Computed values

Crystal  Space group  System  Functional  Remark  Substitution energy [eV]
trigonal Mg₂SiO₄  P3̄m1  Co-for-Si substitution, on 1 of 6 sublattice sites  r²SCAN  -  6.9
tetragonal Be₂GeSiP₄  I4̄  Sn-for-P substitution, on 1 of 16 sublattice sites  OFR2  doubtful: it includes the strain energy of another functional's geometry  2.3
cubic Rh₂CuSi  Fm3̄m  Zn-for-Cu substitution, on 1 of 8 sublattice sites  PBEsol  -  -0.7
LaCu4In  F-43m  Ba substituting for La, 1 in 4  r²SCAN  -  1.7
monoclinic La₂Ti₂SiO₉  C2/m  Ca-for-La substitution (19-fold site), on 1 of 4 sublattice sites  HSE06  doubtful: it includes the strain energy of another functional's geometry  4.4
Ca2Pd3AgSb4  C222  Zn substituting for Pd (5-fold site), 1 in 9  PBEsol  -  1.0
monoclinic Ti₄Nb₂CN₅  C2/m  Cl-for-N substitution (site 3 of 3), on 1 of 15 sublattice sites  vdW-DF-C09  doubtful: it includes the strain energy of another functional's geometry  4.0
orthorhombic Ag₂CdSnS₂Se₂  Fmm2  O-for-S substitution, on 1 of 8 sublattice sites  TPSS  doubtful: it includes the strain energy of another functional's geometry  -0.6
rhombohedral ordered Mg₀.₅Hg₀.₅O  R3̄m  In-for-Mg substitution, on 1 of 13 sublattice sites  MACE-MPA-0 (machine-learned potential)  -  1.6
karrooite (MgTi₂O₅)  Cmcm  In-for-Mg substitution, on 1 of 6 sublattice sites  PBEsol  -  3.8
α-As₂Te₃  C2/m  Al-for-As substitution (3-fold site), on 1 of 12 sublattice sites  r2SCAN+D3(BJ)  -  -0.8
rhombohedral Al₆C₃N₂  R3̄m  Pt-for-Al substitution (next to 1 C and 3 N), on 1 of 24 sublattice sites  PBEsol  doubtful  5.4
orthorhombic V₃Pd₄  Cmmm  Zn-for-Pd substitution (15-fold site), on 1 of 16 sublattice sites  PBEsol  -  -0.4
rhombohedral HgGa₄Sb₄Se  R3m  Ge-for-Ga substitution (site 4 of 4), on 1 of 16 sublattice sites  PET-OMAD-S+D3(BJ) (machine-learned potential)  -  0.6
trigonal LuAgTe₂  P3̄m1  As-for-Te substitution, on 1 of 18 sublattice sites  r2SCAN+D3(BJ)-ATM  -  1.0
cubic Ti₂Co₆B  Fm3̄m  Pt-for-Co substitution, on 1 of 24 sublattice sites  r2SCAN+rVV10  doubtful: it includes the strain energy of another functional's geometry  -0.6